Calculated properties

Crystal; Space group; System; Functional; Remark; Result
P substituting for Ni at the coincidence interface of Si-terminated NiSi2(111) with Ta-terminated WC-type TaN(0001); -; one solute atom per 0.88 nm², matched at 7:12 surface cells, rotated by 10.9°, TaN strained by -1% and -1%; PBEsol; "not checked against measurements; an idealized interface, with no sites tried inside the TaN; the solute relaxes over 1 Å off that site"; ΔE_seg for the lowest-energy segregation site, bulk NiSi₂ substitutional reference (negative = attractive) -1.46 eV
amorphous phase of In-Ga-Zn-O with 4:2:3 cation stoichiometry; -; "In atom (neighbours O at 2.00, 2.11, 2.23 and 2.38 Å; H at 2.08 Å; nearest metal Zn at 2.88 Å; 2.03 Å from the defect) at an O vacancy holding one H (charge 0; as H on metal; the missing O was bonded to 3 In; nearest metals In at 2.0 Å, In at 2.0 Å, In at 2.3 Å, Zn at 2.8 Å and Zn at 3.0 Å)"; HSE06 on r2SCAN geometries; "a learned potential made the glass; it may ionize in a larger cell; this form is never the stable one in HSE06"; "site-projected s spin magnetisation (PAW sphere) 0.014 electrons; p-electron spin moment of the atom within its PAW sphere 0.025 electrons; d-orbital spin population in the atom's PAW sphere 0.015 electrons"
SiH₃CH₃* splitting into CH₃* and SiH₃* on the (112) facet of tetragonal MoSi₂, Si-terminated, with 6.5 Br per nm² preadsorbed; -; slab area 1.24 × 10⁻¹⁴ cm² per cell; RPBE//rev-vdW-DF2; "the surface itself rearranges; the layer has a lower arrangement that the search missed; the layer rearranges into a higher form than its reference, and a lower one may exist; the reactant is unbound in this method, so this means little"; intrinsic activation energy of the surface step, from the adsorbed reactant 3.38 eV
amorphous InGaZnO₄ slab bearing 6.9 OH per square nanometer of surface; -; "band of the skeletal bend at C bonded to three C and N (mixed with the rock of CH3 bonded to C; the highest in wavenumber of 3 such; one mode per cell) at the reacting site before the step O-H* + O-SiH2(NHtBu)* → (O)2SiH2* + tBuNH2 (earlier: SiH2(NHtBu)2 binds at O-H and loses NHtBu as tBuNH2), computational cell 1.2 nm² in area"; rev-vdW-DF2; "not checked against measurements; one small patch, and a learned potential made the glass"; per-cell infrared absorption intensity for light polarized normal to the surface 0.0 km/mol
diffusion of the Ti vacancy along the coincidence interface of C54 TiSi2(001) with Si-terminated 3C-SiC(111); -; SiC strained 1.6% and 1% to fit a 3:7 ratio of surface cells at 10.7° rotation, in the setting with a shortest and c longest; RPBE; "the same calculation in r2SCAN missed its lab check; an idealized interface"; "migration barrier along [110] 2.65 eV; migration energy in the plane, orthogonal to [110] 1.99 eV; lowest-direction migration energy relative to bulk -1.59 eV; migration barrier in the easiest direction minus the bulk's, plus the segregation energy -3.48 eV"
4H-silicon carbide; -; C on the Si site paired with substitutional Mg on the Si site, ground-state configuration in each charge state; r2SCAN; not checked against measurements; "(−/2−) level relative to the valence band maximum 1.24 eV; linear pressure coefficient of ε(-1/-2) − E_VBM 3 meV/GPa; d[EC − ε(-1/-2)]/dP 0 meV/GPa"
Si(OEt)4 adsorbed on Si0.5Ge0.5(100), with OH on each dimer's Si and H on its Ge, on alternate sides of the row; -; coverage 0.82 per nm², intact; r2SCAN+rVV10; one random arrangement of the alloy; "length of the shortest O-H···O H-bond, measured from the surface H atom to the acceptor 1.79 Å; largest change in C-O bond length on adsorption 0.020 Å; largest change in Si-O bond length on adsorption 0.019 Å"
amorphous phase of In-Ga-Zn-O with 2:1:2 cation stoichiometry; -; "In atom (bonded to 5 O; 3.38 Å from the defect) at an O vacancy holding one H (charge -1; as H on metal; the missing O was bonded to 2 In and 1 Ga; nearest metals Ga at 1.6 Å, In at 1.6 Å, In at 2.8 Å, Ga at 3.2 Å and Zn at 3.5 Å)"; HSE06 on r2SCAN geometries; "such values missed their lab check, which had only other elements; a learned potential made the glass; it may ionize in a larger cell; metals trap two of the electrons, and in HSE06 such forms are almost never as stable as charge +1"; ¹¹⁵In nuclear quadrupole coupling constant (C_Q) -275 MHz
amorphous In-Zn mixed oxide with a molar In-to-Zn ratio of 1:2; -; "O atom (neighbours Zn at 1.88 Å (which has 3 O), Zn at 1.99 Å (4 O), Zn at 2.14 Å (4 O), In at 2.20 Å (6 O); 3.05 Å from the defect) at an O vacancy (charge +2; the missing O was bonded to 4 Zn; nearest metals Zn at 2.0 Å, Zn at 2.1 Å, Zn at 2.3 Å, Zn at 2.5 Å and Zn at 3.5 Å)"; LAK on r2SCAN geometries; "such values missed their lab check; a learned potential made the glass; includes a lasting rearrangement of the glass"; "nuclear quadrupole coupling constant C_Q of ¹⁷O -1.76 MHz; η (EFG) 0.65"
gaseous AsH2(OMe); -; name: methoxyarsine; binary-encounter-Bethe (BEB) theory on G0W0 levels//ωB97X-D3(BJ); not checked against measurements; "electron-impact ionization rate constant (Maxwellian EEDF, Te = 2 eV) 2.2e-16 m³/s; electron-impact ionization rate constant (Maxwellian EEDF, Te = 3 eV) 1.9e-15 m³/s; electron-impact ionization rate constant (Maxwellian EEDF, Te = 5 eV) 1.3e-14 m³/s; electron-impact ionization rate constant (Maxwellian EEDF, Te = 10 eV) 6.7e-14 m³/s"
hafnium silicate; No. 141; substitutional Co on the Hf site, total magnetic moment 5 μB for q = 0 and 4 μB for q = -1; HISS; "the carrier moves to other atoms on the way, and a lower barrier may exist; such barriers missed their lab check, and real ones can be far lower"; "hole capture barrier Eb (classical, CCD, initial charge state q = -1) 0.02 eV; Marcus barrier for hole capture in charge state -1 0.00 eV"
wurtzite GaN; P63mc; Al on Ga's site next to a vacancy of Ga, charge -1, C1 symmetry, local vibrational mode: the 3rd highest of 5, in a phonon gap; HSE06 at r2SCAN's lattice; its lab check passed, but had no case like this; harmonic vibrational frequency 406 cm^-1